DFT results

Formula  Symmetry  System  Functional  Remark  Highest zone-center phonon [cm⁻¹]
CuAcOTe  P4/nmm, no. 129  +2% (001) biaxial strain  r2SCAN+D4  without LO-TO splitting  391
MnRb2Br4  I4/mmm, no. 139  -  PBEsol  not the ground state; without LO-TO splitting  158